DFT results

tetragonal Cd2SnSiP4 [I-4, tetragonal], +1.2% equibiaxial strain in (110) | PET-OMat-S (machine-learned potential) | mean atomic volume: 24.3 Å3/atom
stannite Cu2ZnGeS4 [I-42m], -1.5% biaxial strain in the (001) plane | r2SCAN | mean atomic volume: 18.3 Å3/atom